MgCd2Se3 in Cm, neutral point defect Va_Se (site 6 of 6), 24-atom cell, from the pure elements | DFT (r2SCAN) | defect formation enthalpy ΔHf 3.2 eV